DFT results

Calculations on an adsorbed Ru monomer on a pseudomorphic Mo double layer on W(110) with r²SCAN+rVV10 (remark: not checked against measurements; the added element's arrangement is assumed) yield a hopping diffusion barrier in the easiest direction of 0.735 eV.
Calculations on Ir_4 on clean rutile TiO2(110) (lowest form found, unreacted with the surface) with r²SCAN+rVV10 (remark: this method missed its lab check; depends on the slab's thickness) yield a binding energy per atom against isolated adatoms (positive if bound) of 2.17 eV, an energy to detach one atom as an isolated adatom of 3.33 eV, an energy per atom relative to the bulk metal of 2.74 eV, a binding energy per atom against free atoms (positive if bound) of 4.84 eV and an energy to split into adsorbed clusters of 2 and 2 atoms of 3.41 eV.
With r²SCAN + T-matrix and Boltzmann transport, we obtain for a bismuth atom occupying a carbon lattice site (BiC) in 4H-SiC (4H polytype, hexagonal (h) C site, charge +1, no free-carrier scattering, 1e20 defects/cm³) (remark: this method missed its lab check on dopants that give free carriers; the defect's scattering is probably a little low) a mean phonon-defect scattering rate (2 THz) of 10 ns⁻¹, a mean phonon-defect scattering rate (3 THz) of 940 ns⁻¹, a mean phonon-defect scattering rate (4 THz) of 150 ns⁻¹, a mean phonon-defect scattering rate (6 THz) of 51 ns⁻¹, a mean phonon-defect scattering rate (8 THz) of 120 ns⁻¹ and a mean phonon-defect scattering rate (12 THz) of 120 ns⁻¹.
Calculations on a Zn atom (bonded to 4 O; to 5 O without the defect; 2.29 Å from the defect) at an O vacancy (charge 0; the missing O was bonded to 2 In and 2 Zn; nearest metals In at 1.5 Å, Zn at 2.3 Å, In at 2.3 Å, Zn at 3.3 Å and Ga at 3.4 Å) in low-density a-InGaZnO4 model with ρ = 5.24 g·cm⁻³ with LAK on r²SCAN geometries (remark: such values missed their lab check; a learned potential made the glass) yield a quadrupole coupling C_Q of ⁶⁷Zn of -24.2 MHz.
Calculations on the etch step (*Si)(*SiH)2SiCl + HCl(g) → (*SiH)2SiCl2 + *SiH (HCl breaking the Si-Si back bond) on hydrogen-terminated silicon (110) with one Si-H bond per top-layer atom (1.25 nm² cell) with HSE06-D3(BJ)//r²SCAN+rVV10 with a ωB97M-V cluster correction (remark: r2SCAN+rVV10 missed its lab check on barriers) yield an activation barrier (from the adsorbed state) of 2.40 eV, a transition-state energy (relative to the separated reactants) of 2.23 eV and a reverse barrier of 2.73 eV.
With r²SCAN + Boltzmann transport with a constant relaxation time, we obtain for TiSb2 (I4/mcm) (r2SCAN structure) (remark: this method missed its lab check on Hall coefficients for a constant mean free path) an ordinary weak-field Hall coefficient at 295 K (negative if electron-like) (field along a) of -65.8 ×10⁻¹⁰ m³/C, an ordinary weak-field Hall coefficient at 295 K (negative if electron-like) (field along c) of 40.5 ×10⁻¹⁰ m³/C and an ordinary weak-field Hall coefficient at 295 K (negative if electron-like) (averaged over directions) of -30.4 ×10⁻¹⁰ m³/C.
With PBEsol + defect scattering theory, we obtain for Mg on Al's site in IrAl (Pm-3m) (remark: not checked against measurements; may not be converged with the cell's size; spin-orbit coupling would change it) a residual resistivity in the dilute limit of 0.717 μΩ cm per at.%.
With PBE0-D3(BJ) on r²SCAN+rVV10 geometries, we obtain for the reaction Si-CH3 + NH3 → Si-NH2 + CH4 of one molecule with one Si-CH3 bond in amorphous carbon-doped silicon oxide (SiCOH) with a methyl/Si molar ratio of two thirds (represented by Si27C18O45H54) (mean over 3 typical bonds) (remark: the same calculation in r2SCAN+rVV10 missed its lab check on reaction energies; the glass is a bond-switching model) a reaction energy (from the free gas and the empty glass, with the by-product removed to the gas, negative if favourable) of -0.67 eV.
With r²SCAN+rVV10, we obtain for NH adsorbed on clean Ge(100)-(2×2), primitive cell, buckled dimers (coverage 0.78 per nm², intact) (remark: at best metastable, as a reacted form is lower in r2SCAN+rVV10) a deformation energy of the surface of 0.83 eV, a deformation energy of the adsorbate of 0.01 eV, an interaction energy of the deformed adsorbate and surface of -4.51 eV, a nonlocal dispersion term of the adsorption energy of -0.10 eV, a zero-point energy change on adsorption of 0.20 eV and a highest harmonic wavenumber of the adsorbate of 3424 cm-1.
Calculations on AlMe3 adsorbed on bare monoclinic HfO2(-111) (coverage 0.76 per nm², intact) with HSE06-D3//r²SCAN+rVV10 (remark: not checked against measurements) yield an adsorption energy (against half a free Al2Me6 molecule) of -1.97 eV.
Calculations on the aqueous cleavage of the B-N bond of B(OH)2-NHBH2 (a cluster model of boron nitride) by HF with H3O⁺ (3 further explicit waters, etchant at 1 mol/L, its parts already together, an alternative to the lowest path found, associative path) with DLPNO-CCSD(T)/CBS//B3LYP-D4 plus ωB97M-V/SMD solvation (remark: this method missed its lab check) yield a Gibbs energy barrier at 25 °C (largest rise from the reactants or any minimum reached first) of 67.9 kJ/mol.
Calculations on Mn on Cu's site at the 1/2⟨110⟩ edge dislocation in Cu (Fm-3m) (Burgers vector 1/2⟨110⟩, line along ⟨112⟩, glide plane (111), one defect per 8.7 Å of line) with PBEsol (remark: the same calculation in r2SCAN missed its lab check) yield a binding energy to the dislocation (positive if they attract) of 0.11 eV.